With r2SCAN, we obtain for B diffusing interstitially in fcc elemental silver (path: the lowest for long-range travel) (remark: the same calculation in PBEsol missed its lab check) a lowest principal value of the migration dipole tensor, P$_{saddle}$ − ⟨P$_{ground}$⟩ with the ground state averaged over its orientations (positive when it dilates the lattice) of -3.1 eV, a ΔP$_2$ (ΔP$_1$ ≤ ΔP$_2$ ≤ ΔP$_3$), principal values of the saddle-point elastic dipole minus the orientation-averaged ground-state dipole, positive = expansive of -1.3 eV and a highest principal value of the activation elastic dipole tensor (saddle point minus orientation-averaged ground state, positive for expansion) of 11.3 eV.
With r2SCAN, we obtain for As migration by the interstitial mechanism in Si2N2O (space group Cmc21) (path: the lowest for long-range travel along one line, charge -1) (remark: a rival form or path lies close; not checked against measurements) a lowest principal value of the migration dipole tensor, P$_{saddle}$ − ⟨P$_{ground}$⟩ with the ground state averaged over its orientations (positive when it dilates the lattice) of -0.2 eV, a ΔP$_2$ (ΔP$_1$ ≤ ΔP$_2$ ≤ ΔP$_3$), principal values of the saddle-point elastic dipole minus the orientation-averaged ground-state dipole, positive = expansive of 6.2 eV and a highest principal value of the activation elastic dipole tensor (saddle point minus orientation-averaged ground state, positive for expansion) of 19.4 eV.
With HSE06, we obtain for Mn migration by the interstitial mechanism in diamond-cubic Ge (space group Fd-3m) (path: the lowest for long-range travel, charge +2) (remark: the same calculation in r2SCAN missed its lab check) a lowest principal value of the migration dipole tensor, P$_{saddle}$ − ⟨P$_{ground}$⟩ with the ground state averaged over its orientations (positive when it dilates the lattice) of 0.6 eV, a ΔP$_2$ (ΔP$_1$ ≤ ΔP$_2$ ≤ ΔP$_3$), principal values of the saddle-point elastic dipole minus the orientation-averaged ground-state dipole, positive = expansive of 3.0 eV and a highest principal value of the activation elastic dipole tensor (saddle point minus orientation-averaged ground state, positive for expansion) of 3.0 eV.
With r2SCAN, we obtain for B diffusing interstitially in face-centered cubic iridium (path: the lowest for long-range travel) (remark: the same calculation in PBEsol missed its lab check) a lowest principal value of the migration dipole tensor, P$_{saddle}$ − ⟨P$_{ground}$⟩ with the ground state averaged over its orientations (positive when it dilates the lattice) of -6.8 eV, a ΔP$_2$ (ΔP$_1$ ≤ ΔP$_2$ ≤ ΔP$_3$), principal values of the saddle-point elastic dipole minus the orientation-averaged ground-state dipole, positive = expansive of 14.5 eV and a highest principal value of the activation elastic dipole tensor (saddle point minus orientation-averaged ground state, positive for expansion) of 14.5 eV.
Calculations on vacancy-mediated O diffusion on the S sublattice in zinc blende ZnS (space group F-43m) (path: the lowest for long-range travel, charge 0) with PBEsol (remark: a rival form or path lies close; not checked against measurements) yield a lowest principal value of the migration dipole tensor, P$_{saddle}$ − ⟨P$_{ground}$⟩ with the ground state averaged over its orientations (positive when it dilates the lattice) of 13.5 eV, a ΔP$_2$ (ΔP$_1$ ≤ ΔP$_2$ ≤ ΔP$_3$), principal values of the saddle-point elastic dipole minus the orientation-averaged ground-state dipole, positive = expansive of 19.6 eV and a highest principal value of the activation elastic dipole tensor (saddle point minus orientation-averaged ground state, positive for expansion) of 25.3 eV.
With r2SCAN, we obtain for vacancy-mediated Ag diffusion on the Co sublattice in CaF2-type cobalt disilicide (path: the lowest for long-range travel) (remark: not checked against measurements) a lowest principal value of the migration dipole tensor, P$_{saddle}$ − ⟨P$_{ground}$⟩ with the ground state averaged over its orientations (positive when it dilates the lattice) of 3.1 eV, a ΔP$_2$ (ΔP$_1$ ≤ ΔP$_2$ ≤ ΔP$_3$), principal values of the saddle-point elastic dipole minus the orientation-averaged ground-state dipole, positive = expansive of 5.6 eV and a highest principal value of the activation elastic dipole tensor (saddle point minus orientation-averaged ground state, positive for expansion) of 9.4 eV.
Calculations on Sb diffusing interstitially in hexagonal lanthana (path: the lowest for long-range travel within one plane, charge -1) with PBEsol (remark: not checked against measurements) yield a lowest principal value of the migration dipole tensor, P$_{saddle}$ − ⟨P$_{ground}$⟩ with the ground state averaged over its orientations (positive when it dilates the lattice) of 1.3 eV, a ΔP$_2$ (ΔP$_1$ ≤ ΔP$_2$ ≤ ΔP$_3$), principal values of the saddle-point elastic dipole minus the orientation-averaged ground-state dipole, positive = expansive of 2.5 eV and a highest principal value of the activation elastic dipole tensor (saddle point minus orientation-averaged ground state, positive for expansion) of 11.1 eV.
With RPBE, we obtain for vacancy-mediated Ti diffusion on the Mo sublattice in molybdenum (space group Im-3m) (path: the lowest for long-range travel) (remark: a rival form or path lies close; the same calculation in PBEsol missed its lab check) a lowest principal value of the migration dipole tensor, P$_{saddle}$ − ⟨P$_{ground}$⟩ with the ground state averaged over its orientations (positive when it dilates the lattice) of -3.5 eV, a ΔP$_2$ (ΔP$_1$ ≤ ΔP$_2$ ≤ ΔP$_3$), principal values of the saddle-point elastic dipole minus the orientation-averaged ground-state dipole, positive = expansive of 3.1 eV and a highest principal value of the activation elastic dipole tensor (saddle point minus orientation-averaged ground state, positive for expansion) of 3.2 eV.
Calculations on Ag diffusing interstitially in diamond cubic silicon (space group Fd-3m) (path: the lowest for long-range travel, charge +1) with r2SCAN (remark: this method missed its lab check) yield a lowest principal value of the migration dipole tensor, P$_{saddle}$ − ⟨P$_{ground}$⟩ with the ground state averaged over its orientations (positive when it dilates the lattice) of -1.2 eV, a ΔP$_2$ (ΔP$_1$ ≤ ΔP$_2$ ≤ ΔP$_3$), principal values of the saddle-point elastic dipole minus the orientation-averaged ground-state dipole, positive = expansive of 3.9 eV and a highest principal value of the activation elastic dipole tensor (saddle point minus orientation-averaged ground state, positive for expansion) of 3.9 eV.
Calculations on Au migration by the interstitial mechanism in 4H-SiC (space group P63mc) (path: the lowest for long-range travel within one plane, charge +1) with r2SCAN (remark: a rival form or path lies close; not checked against measurements) yield a lowest principal value of the migration dipole tensor, P$_{saddle}$ − ⟨P$_{ground}$⟩ with the ground state averaged over its orientations (positive when it dilates the lattice) of -6.6 eV, a ΔP$_2$ (ΔP$_1$ ≤ ΔP$_2$ ≤ ΔP$_3$), principal values of the saddle-point elastic dipole minus the orientation-averaged ground-state dipole, positive = expansive of -1.0 eV and a highest principal value of the activation elastic dipole tensor (saddle point minus orientation-averaged ground state, positive for expansion) of 19.0 eV.
With PBEsol, we obtain for N diffusing interstitially in IGZO (space group P2/m) (with its cations ordered, path: the lowest for long-range travel along one line, charge +3) (remark: a rival form or path lies close; not checked against measurements) a lowest principal value of the migration dipole tensor, P$_{saddle}$ − ⟨P$_{ground}$⟩ with the ground state averaged over its orientations (positive when it dilates the lattice) of -7.2 eV, a ΔP$_2$ (ΔP$_1$ ≤ ΔP$_2$ ≤ ΔP$_3$), principal values of the saddle-point elastic dipole minus the orientation-averaged ground-state dipole, positive = expansive of -5.9 eV and a highest principal value of the activation elastic dipole tensor (saddle point minus orientation-averaged ground state, positive for expansion) of 2.1 eV.
With PBEsol, we obtain for vacancy-mediated Si diffusion on the Ti sublattice in α-titanium (path: the lowest for long-range travel within one plane) (remark: a rival form or path lies close; this method missed its lab check) a lowest principal value of the migration dipole tensor, P$_{saddle}$ − ⟨P$_{ground}$⟩ with the ground state averaged over its orientations (positive when it dilates the lattice) of -1.7 eV, a ΔP$_2$ (ΔP$_1$ ≤ ΔP$_2$ ≤ ΔP$_3$), principal values of the saddle-point elastic dipole minus the orientation-averaged ground-state dipole, positive = expansive of -0.8 eV and a highest principal value of the activation elastic dipole tensor (saddle point minus orientation-averaged ground state, positive for expansion) of 9.1 eV.
With r2SCAN, we obtain for vacancy-mediated C diffusion on the O sublattice in alpha-aluminum oxide (path: the lowest for long-range travel, charge 0) (remark: a rival form or path lies close; not checked against measurements) a lowest principal value of the migration dipole tensor, P$_{saddle}$ − ⟨P$_{ground}$⟩ with the ground state averaged over its orientations (positive when it dilates the lattice) of -15.4 eV, a ΔP$_2$ (ΔP$_1$ ≤ ΔP$_2$ ≤ ΔP$_3$), principal values of the saddle-point elastic dipole minus the orientation-averaged ground-state dipole, positive = expansive of 8.9 eV and a highest principal value of the activation elastic dipole tensor (saddle point minus orientation-averaged ground state, positive for expansion) of 27.9 eV.
Calculations on Co diffusing interstitially in baddeleyite-type hafnia (path: the lowest for long-range travel within one plane, charge 0) with r2SCAN (remark: a rival form or path lies close; the supercell may bias an open shell's anisotropy; not checked against measurements) yield a lowest principal value of the migration dipole tensor, P$_{saddle}$ − ⟨P$_{ground}$⟩ with the ground state averaged over its orientations (positive when it dilates the lattice) of 0.2 eV, a ΔP$_2$ (ΔP$_1$ ≤ ΔP$_2$ ≤ ΔP$_3$), principal values of the saddle-point elastic dipole minus the orientation-averaged ground-state dipole, positive = expansive of 15.7 eV and a highest principal value of the activation elastic dipole tensor (saddle point minus orientation-averaged ground state, positive for expansion) of 18.5 eV.
With HSE06, we obtain for Mn diffusing interstitially in cubic diamond (carbon) (path: the lowest for long-range travel, charge +1) (remark: a doubtful electronic state; the same calculation in r2SCAN missed its lab check) a lowest principal value of the migration dipole tensor, P$_{saddle}$ − ⟨P$_{ground}$⟩ with the ground state averaged over its orientations (positive when it dilates the lattice) of -15.2 eV, a ΔP$_2$ (ΔP$_1$ ≤ ΔP$_2$ ≤ ΔP$_3$), principal values of the saddle-point elastic dipole minus the orientation-averaged ground-state dipole, positive = expansive of 11.4 eV and a highest principal value of the activation elastic dipole tensor (saddle point minus orientation-averaged ground state, positive for expansion) of 17.0 eV.
Calculations on Ar diffusing interstitially in ordered Hf$_{0.5}$Zr$_{0.5}$O$_2$ (space group Pc) (an ordered alloy, path: the lowest for long-range travel along one line, charge 0) with HSE06 (remark: depends on the cell's size; a rival form or path lies close; not checked against measurements) yield a lowest principal value of the migration dipole tensor, P$_{saddle}$ − ⟨P$_{ground}$⟩ with the ground state averaged over its orientations (positive when it dilates the lattice) of -13.9 eV, a ΔP$_2$ (ΔP$_1$ ≤ ΔP$_2$ ≤ ΔP$_3$), principal values of the saddle-point elastic dipole minus the orientation-averaged ground-state dipole, positive = expansive of 3.7 eV and a highest principal value of the activation elastic dipole tensor (saddle point minus orientation-averaged ground state, positive for expansion) of 13.0 eV.
With HSE06, we obtain for N migration by the vacancy mechanism in beta-Ga2O3 (space group C2/m) (path: the lowest for long-range travel along one line, on O's site, paired with a vacancy of O, charge +1) (remark: a rival form or path lies close; not checked against measurements) a lowest principal value of the migration dipole tensor, P$_{saddle}$ − ⟨P$_{ground}$⟩ with the ground state averaged over its orientations (positive when it dilates the lattice) of -4.7 eV, a ΔP$_2$ (ΔP$_1$ ≤ ΔP$_2$ ≤ ΔP$_3$), principal values of the saddle-point elastic dipole minus the orientation-averaged ground-state dipole, positive = expansive of -0.5 eV and a highest principal value of the activation elastic dipole tensor (saddle point minus orientation-averaged ground state, positive for expansion) of 3.9 eV.
Calculations on Ge migration by the vacancy mechanism in monoclinic ZrO2 (space group P21/c) (path: the lowest for long-range travel along one line, on Zr's site, paired with a vacancy of Zr, charge -4) with r2SCAN (remark: a rival form or path lies close; not checked against measurements) yield a lowest principal value of the migration dipole tensor, P$_{saddle}$ − ⟨P$_{ground}$⟩ with the ground state averaged over its orientations (positive when it dilates the lattice) of -14.3 eV, a ΔP$_2$ (ΔP$_1$ ≤ ΔP$_2$ ≤ ΔP$_3$), principal values of the saddle-point elastic dipole minus the orientation-averaged ground-state dipole, positive = expansive of -10.0 eV and a highest principal value of the activation elastic dipole tensor (saddle point minus orientation-averaged ground state, positive for expansion) of 8.9 eV.
With PBEsol, we obtain for B diffusing interstitially in fcc nickel (path: the lowest for long-range travel) (remark: the same calculation in RPBE missed its lab check) a lowest principal value of the migration dipole tensor, P$_{saddle}$ − ⟨P$_{ground}$⟩ with the ground state averaged over its orientations (positive when it dilates the lattice) of -8.1 eV, a ΔP$_2$ (ΔP$_1$ ≤ ΔP$_2$ ≤ ΔP$_3$), principal values of the saddle-point elastic dipole minus the orientation-averaged ground-state dipole, positive = expansive of -1.7 eV and a highest principal value of the activation elastic dipole tensor (saddle point minus orientation-averaged ground state, positive for expansion) of 17.7 eV.
Calculations on P diffusing interstitially in tetragonal germania (path: the lowest for long-range travel, charge +3) with HSE06 (remark: not checked against measurements) yield a lowest principal value of the migration dipole tensor, P$_{saddle}$ − ⟨P$_{ground}$⟩ with the ground state averaged over its orientations (positive when it dilates the lattice) of -12.4 eV, a ΔP$_2$ (ΔP$_1$ ≤ ΔP$_2$ ≤ ΔP$_3$), principal values of the saddle-point elastic dipole minus the orientation-averaged ground-state dipole, positive = expansive of 1.6 eV and a highest principal value of the activation elastic dipole tensor (saddle point minus orientation-averaged ground state, positive for expansion) of 9.9 eV.
With r2SCAN, we obtain for Cl migration by the interstitial mechanism in cubic Y2O3 (space group Ia-3) (path: the lowest for long-range travel, charge -1) (remark: a rival form or path lies close; not checked against measurements) a lowest principal value of the migration dipole tensor, P$_{saddle}$ − ⟨P$_{ground}$⟩ with the ground state averaged over its orientations (positive when it dilates the lattice) of -2.1 eV, a ΔP$_2$ (ΔP$_1$ ≤ ΔP$_2$ ≤ ΔP$_3$), principal values of the saddle-point elastic dipole minus the orientation-averaged ground-state dipole, positive = expansive of 0.9 eV and a highest principal value of the activation elastic dipole tensor (saddle point minus orientation-averaged ground state, positive for expansion) of 7.3 eV.
With HSE06, we obtain for vacancy-mediated Si diffusion on the Ga sublattice in alpha-gallium(III) nitride (path: the lowest for long-range travel within one plane, charge -2) (remark: a rival form or path lies close; not checked against measurements) a lowest principal value of the migration dipole tensor, P$_{saddle}$ − ⟨P$_{ground}$⟩ with the ground state averaged over its orientations (positive when it dilates the lattice) of -12.9 eV, a ΔP$_2$ (ΔP$_1$ ≤ ΔP$_2$ ≤ ΔP$_3$), principal values of the saddle-point elastic dipole minus the orientation-averaged ground-state dipole, positive = expansive of -9.9 eV and a highest principal value of the activation elastic dipole tensor (saddle point minus orientation-averaged ground state, positive for expansion) of 4.8 eV.
Calculations on vacancy-mediated Al diffusion on the In sublattice in ZB indium(III) phosphide (path: the lowest for long-range travel, charge -3) with HSE06 (remark: the same calculation in r2SCAN missed its lab check) yield a lowest principal value of the migration dipole tensor, P$_{saddle}$ − ⟨P$_{ground}$⟩ with the ground state averaged over its orientations (positive when it dilates the lattice) of -5.2 eV, a ΔP$_2$ (ΔP$_1$ ≤ ΔP$_2$ ≤ ΔP$_3$), principal values of the saddle-point elastic dipole minus the orientation-averaged ground-state dipole, positive = expansive of -3.4 eV and a highest principal value of the activation elastic dipole tensor (saddle point minus orientation-averaged ground state, positive for expansion) of 3.7 eV.
With PBEsol, we obtain for C migration by the interstitial mechanism in zinc-blende GaP (space group F-43m) (path: the lowest for long-range travel, charge 0) (remark: not checked against measurements) a lowest principal value of the migration dipole tensor, P$_{saddle}$ − ⟨P$_{ground}$⟩ with the ground state averaged over its orientations (positive when it dilates the lattice) of -8.0 eV, a ΔP$_2$ (ΔP$_1$ ≤ ΔP$_2$ ≤ ΔP$_3$), principal values of the saddle-point elastic dipole minus the orientation-averaged ground-state dipole, positive = expansive of 0.9 eV and a highest principal value of the activation elastic dipole tensor (saddle point minus orientation-averaged ground state, positive for expansion) of 5.9 eV.
Calculations on Cl diffusing interstitially in cubic boron arsenide (space group F-43m) (path: the lowest for long-range travel, charge +1) with PBEsol (remark: not checked against measurements) yield a lowest principal value of the migration dipole tensor, P$_{saddle}$ − ⟨P$_{ground}$⟩ with the ground state averaged over its orientations (positive when it dilates the lattice) of -5.4 eV, a ΔP$_2$ (ΔP$_1$ ≤ ΔP$_2$ ≤ ΔP$_3$), principal values of the saddle-point elastic dipole minus the orientation-averaged ground-state dipole, positive = expansive of -4.6 eV and a highest principal value of the activation elastic dipole tensor (saddle point minus orientation-averaged ground state, positive for expansion) of 14.2 eV.
With r2SCAN, we obtain for vacancy-mediated P diffusion on the Si sublattice in CaF2-type nickel disilicide (path: the lowest for long-range travel) (remark: not checked against measurements) a lowest principal value of the migration dipole tensor, P$_{saddle}$ − ⟨P$_{ground}$⟩ with the ground state averaged over its orientations (positive when it dilates the lattice) of 1.6 eV, a ΔP$_2$ (ΔP$_1$ ≤ ΔP$_2$ ≤ ΔP$_3$), principal values of the saddle-point elastic dipole minus the orientation-averaged ground-state dipole, positive = expansive of 2.5 eV and a highest principal value of the activation elastic dipole tensor (saddle point minus orientation-averaged ground state, positive for expansion) of 5.0 eV.
Calculations on H diffusing interstitially in cubic indium(III) oxide (path: the lowest for long-range travel, charge +1) with PBEsol (remark: not checked against measurements) yield a lowest principal value of the migration dipole tensor, P$_{saddle}$ − ⟨P$_{ground}$⟩ with the ground state averaged over its orientations (positive when it dilates the lattice) of -1.2 eV, a ΔP$_2$ (ΔP$_1$ ≤ ΔP$_2$ ≤ ΔP$_3$), principal values of the saddle-point elastic dipole minus the orientation-averaged ground-state dipole, positive = expansive of 1.1 eV and a highest principal value of the activation elastic dipole tensor (saddle point minus orientation-averaged ground state, positive for expansion) of 5.0 eV.
With r2SCAN, we obtain for vacancy-mediated W diffusion on the Ti sublattice in anatase titania (path: the lowest for long-range travel along one line, charge -2) (remark: not checked against measurements) a lowest principal value of the migration dipole tensor, P$_{saddle}$ − ⟨P$_{ground}$⟩ with the ground state averaged over its orientations (positive when it dilates the lattice) of -8.7 eV, a ΔP$_2$ (ΔP$_1$ ≤ ΔP$_2$ ≤ ΔP$_3$), principal values of the saddle-point elastic dipole minus the orientation-averaged ground-state dipole, positive = expansive of -8.3 eV and a highest principal value of the activation elastic dipole tensor (saddle point minus orientation-averaged ground state, positive for expansion) of 11.0 eV.
Calculations on F migration by the interstitial mechanism in hcp Ru (space group P63/mmc) (path: the lowest for long-range travel along one line) with r2SCAN (remark: the same calculation in PBEsol missed its lab check) yield a lowest principal value of the migration dipole tensor, P$_{saddle}$ − ⟨P$_{ground}$⟩ with the ground state averaged over its orientations (positive when it dilates the lattice) of -19.8 eV, a ΔP$_2$ (ΔP$_1$ ≤ ΔP$_2$ ≤ ΔP$_3$), principal values of the saddle-point elastic dipole minus the orientation-averaged ground-state dipole, positive = expansive of 8.3 eV and a highest principal value of the activation elastic dipole tensor (saddle point minus orientation-averaged ground state, positive for expansion) of 8.3 eV.
Calculations on K diffusing interstitially in zinc blende Si$_{0.5}$Ge$_{0.5}$ (an ordered alloy, path: the lowest for long-range travel, charge +1) with PBEsol (remark: a rival form or path lies close; not checked against measurements) yield a lowest principal value of the migration dipole tensor, P$_{saddle}$ − ⟨P$_{ground}$⟩ with the ground state averaged over its orientations (positive when it dilates the lattice) of -10.6 eV, a ΔP$_2$ (ΔP$_1$ ≤ ΔP$_2$ ≤ ΔP$_3$), principal values of the saddle-point elastic dipole minus the orientation-averaged ground-state dipole, positive = expansive of 7.7 eV and a highest principal value of the activation elastic dipole tensor (saddle point minus orientation-averaged ground state, positive for expansion) of 7.7 eV.
Calculations on vacancy-mediated Ta diffusion on the Zr sublattice in B1 zirconium mononitride (path: the lowest for long-range travel) with r2SCAN (remark: a rival form or path lies close; not checked against measurements) yield a lowest principal value of the migration dipole tensor, P$_{saddle}$ − ⟨P$_{ground}$⟩ with the ground state averaged over its orientations (positive when it dilates the lattice) of 6.1 eV, a ΔP$_2$ (ΔP$_1$ ≤ ΔP$_2$ ≤ ΔP$_3$), principal values of the saddle-point elastic dipole minus the orientation-averaged ground-state dipole, positive = expansive of 10.6 eV and a highest principal value of the activation elastic dipole tensor (saddle point minus orientation-averaged ground state, positive for expansion) of 28.6 eV.
Calculations on vacancy-mediated Si diffusion on the Nb sublattice in niobium metal (space group Im-3m) (path: the lowest for long-range travel) with RPBE (remark: an unconfirmed saddle; the same calculation in PBEsol missed its lab check) yield a lowest principal value of the migration dipole tensor, P$_{saddle}$ − ⟨P$_{ground}$⟩ with the ground state averaged over its orientations (positive when it dilates the lattice) of 2.2 eV, a ΔP$_2$ (ΔP$_1$ ≤ ΔP$_2$ ≤ ΔP$_3$), principal values of the saddle-point elastic dipole minus the orientation-averaged ground-state dipole, positive = expansive of 3.1 eV and a highest principal value of the activation elastic dipole tensor (saddle point minus orientation-averaged ground state, positive for expansion) of 3.1 eV.